{"formula": "CH₃CH₂OH(ad) → CH₃CHOH(ad) + H(ad) on Mo(110) with toluene precoverage 1.1 nm⁻²", "case": "1.75 nm² cell", "xc": "RPBE//rev-vdW-DF2", "remark": "the clean surface's cell may differ in width", "transition-state destabilisation relative to the clean surface, both energies referenced to the gas (positive = less stable) [eV]": 0.11}
{"formula": "dissociation of adsorbed CH₃CH₂OH into adsorbed CH₃CHOH and H on Rh(111) at an EtCp precoverage of 1.9 nm⁻²", "case": "1.57 nm² cell", "xc": "rev-vdW-DF2", "remark": "this method missed its lab check on clean surfaces' barriers; it binds differently on the clean surface; the clean surface's cell may differ in width", "transition-state destabilisation relative to the clean surface, both energies referenced to the gas (positive = less stable) [eV]": 0.18}
{"formula": "reaction Ir(C2H4)2(acac)* + O* → Ir(CH3C(O)CC(CH3)O)(C2H4)2* + OH* on Ir(211) precovered with 7.7 O per nm²", "case": "1.82 nm² cell, acac: acetylacetonate", "xc": "optB88-vdW//rev-vdW-DF2", "remark": "the same calculation in rev-vdW-DF2 missed its lab check on clean surfaces' barriers; the barrier may be too high, as the path starts above the reactants' lowest state; the clean surface's cell may differ in width; it binds differently on the clean surface", "transition-state destabilisation relative to the clean surface, both energies referenced to the gas (positive = less stable) [eV]": 3.08}
{"formula": "the reaction CH3OH* → CH2OH* + H* on Ru(0001) precovered with 3.1 Me-amd per nm²", "case": "1.59 nm² cell, Me-amd: N,N'-dimethylacetamidinate", "xc": "RPBE//rev-vdW-DF2", "remark": "it binds differently on the clean surface; the clean surface's cell may differ in width", "transition-state destabilisation relative to the clean surface, both energies referenced to the gas (positive = less stable) [eV]": 1.19}